Calculated properties

DFT (PBE) predicts that Al$_2$NbRu$_4$Ti (space group R$\bar{3}$m, No. 166) (remark: doubtful) has a density of states within about 0.4 eV of the Fermi energy of 0.466 states/eV per atom. PBE+D3(BJ) predicts that a sheet of Hg2PBr (space group R3m) (3 layers) has a mean nearest-neighbor separation of 2.578 Å, a distance between the outermost atomic planes of 18.72 Å and a mean interlayer spacing ⟨d⟩ of 7.335 Å. PBE+D3(BJ) gives a neutral S interstitial in Mo2SSe3 (space group P3m1) (24-atom cell, from the pure elements) a defect formation enthalpy ΔH$_f$ of 2.6 eV. DFT (PBEsol) predicts that Mo$_2$W (space group I4/mmm, No. 139) has a cell length a of 3.136 Å, a c-axis length of 9.417 Å, a theoretical density of 13.48 g/cm^3, a mean nearest-neighbor separation of 2.717 Å and a shortest interatomic distance of 2.717 Å. r2SCAN+D3(BJ) predicts that InSe (space group Pnnm) has a ΔE$_f$ of -0.6 eV/atom. Experiment gives InSe (phase not stated) a formation enthalpy of -28 kcal/mol (298 K). DFT (PBEsol) predicts that AlGa$_2$O$_6$Sc (space group R3, No. 146) has an energy relative to the composition-weighted average of AlGaO$_3$ and ScGaO$_3$ in their R$\bar{3}$ forms of 19.97 meV per atom. SevenNet-0+D3(BJ) (machine-learned potential) gives a neutral Nb-on-Y antisite in yttrium orthoniobate (space group P2$_1$, No. 4) (vs. pure elements, 24 atoms/cell) a defect formation enthalpy ΔH$_f$ of 3.6 eV. r2SCAN meta-GGA gives CoNiPt(110) surface (space group I4mm, No. 107) (thickness t = 3.7 Å) a density of states within about 0.2 eV of the Fermi energy of 1.014 states/eV per atom, a spin polarization around the Fermi energy of -67.70 % and a highest spin moment of any atom of 2.163 μB. DFT (PBEsol) gives Al$_2$NP(11$\bar{2}$0) surface (space group R3m, No. 160) (thickness t = 6.9 Å) an IP of 5.3 eV. DFT (PBE) gives CN$_2$Ta$_2$V (space group Amm2, No. 38) a ΔE$_f$ of -0.9 eV/atom. DFT (PBEsol) gives Al$_4$As$_4$GaInSb$_2$ (space group Cm, No. 8) an atomic volume of 26 Å3/atom. r2SCAN meta-GGA predicts that C substituting for N (site 1 of 5) in YSc2In2N5 (space group Imm2) (1 in 15) has a cell length a of 3.317 Å, a lattice parameter b of 4.678 Å, a c-axis length of 16.34 Å, a mean dopant–neighbour distance over the 6 closest atoms of 2.339 Å and a lattice volume change on a per-atom basis of 0.905 %. DFT (PBEsol) gives potassium bisulfide(010) surface (space group P2$_1$/m, No. 11) (thickness t = 12.2 Å) a specific surface energy of 0.2 J m⁻². optB88-vdW gives LaYSi (space group I4/mmm) (remark: doubtful: it includes the strain energy of another functional's geometry) a ΔE$_f$ of -0.6 eV/atom. DFT (PBEsol) predicts that the (010) surface of Ta2O5 (space group Pmmn) (6.5 Å film) has a CBM depth below vacuum of 3.7 eV. Experiment gives Ta2O5 (phase not stated) an electron affinity of 3.3 eV. PBEsol+D3(BJ) predicts that a neutral P-on-In antisite in AsIn$_2$P (space group I$\bar{4}$2d, No. 122) (vs. pure elements, 32 atoms/cell) (remark: doubtful: it includes the strain energy of another functional's geometry) has a defect formation enthalpy ΔH$_f$ of 2.2 eV. r2SCAN meta-GGA predicts that a sheet of CdH2O2 (space group P-3m1) (1 layer) (remark: doubtful) has a m$_h$* (harmonic average over directions) of 1.289 m_e. PBE+D3(BJ) gives a 2D form of 3R-tantalum(IV) sulfide (space group R3m, No. 160) (2-layer) a density of states within about 0.2 eV of the Fermi energy of 0.739 states/eV per atom. DFT (PBEsol) predicts that MoN$_2$Ti(10$\bar{1}$0) surface (space group P$\bar{3}$m1, No. 164) (thickness t = 9.8 Å) has a WF of 4.3 eV. r2SCAN meta-GGA predicts that hafnium orthosilicate(100) surface (space group Pmn2$_1$, No. 31) (thickness t = 8.9 Å) (remark: doubtful: it includes the strain energy of another functional's geometry) has a specific surface energy of 0.9 J m⁻². DFT (PBE) predicts that Ga2AlInO6 (space group R3) has a theoretical largest spacing between adjacent energy levels near the Fermi level of 2.747 eV and a theoretical energy gap between occupied and unoccupied states of 2.747 eV. r2SCAN meta-GGA predicts that Cd$_3$S$_3$SeZn (space group Amm2, No. 38) has an average electron effective mass of 0.14 m_e. PET-MAD-S 1.6 (machine-learned potential) gives the (010) surface of Sc2InY2N5 (space group Immm) (4.7 Å film) a specific surface energy of 1.1 J m⁻². LAK predicts that a neutral As vacancy (next to 1 Al and 3 In) in In2AlAs3 (space group P3m1) (24-atom cell) has a theoretical largest spacing between adjacent energy levels near the Fermi level of 0.346 eV and a theoretical energy gap between occupied and unoccupied states of 0.000 eV. HSE06@PBE predicts that monoclinic lithium sulphate(001) surface (thickness t = 7.9 Å) has an IP of 8.3 eV. DFT (PBEsol) predicts that Cu substituting for Mg (site 1 of 2) in MgZnO2 (space group Pmmm) (1 in 12) has a cell length a of 2.990 Å, a lattice parameter b of 4.281 Å, a c-axis length of 8.958 Å, a mean dopant–neighbour distance over the 6 closest atoms of 2.127 Å and a lattice volume change on a per-atom basis of 0.054 %. r2SCAN+D3(BJ) gives GaInNSb (space group R3m, No. 160) a density of states within about 0.2 eV of the Fermi energy of 0.198 states/eV per atom. optB86b-vdW predicts that a film with its surfaces parallel to the (11$\bar{2}$0) planes of titanium (thickness ≈ 7 Å, Al substituted for the outermost Ti) has a density of states within about 0.2 eV of the Fermi energy of 0.919 states/eV per atom. DFT (PBEsol) predicts that a neutral Ti-on-In antisite in Ti3InN4 (space group Pm-3m) (32-atom cell) has an average displacement of first-nearest-neighbor atoms away from the defect site of -0.064 Å and a greatest distance moved by any host atom of 0.086 Å. DFT-LDA predicts that GeO$_6$Si$_2$ (space group C2, No. 5) has a maximum zone-centre phonon frequency ω$_{max}$ of the modelled cell of 1084 cm⁻¹ and an energy relative to the composition-weighted average of SiO$_2$ and GeO$_2$ in their P3221 forms of 3.893 meV per atom. HSE06+D3(BJ) gives 2H-AgGaO2 (space group P63/mmc) a theoretical largest spacing between adjacent energy levels near the Fermi level of 1.937 eV and a theoretical energy gap between occupied and unoccupied states of 1.937 eV. In experiments on AgGaO2 (α, delafossite, R-3m), the band gap is 2.38 eV. r2SCAN meta-GGA predicts that molybdenum diarsenide(100) surface (space group C2/m, No. 12) (thickness t = 7.9 Å) has a density of states within about 0.2 eV of the Fermi energy of 0.611 states/eV per atom.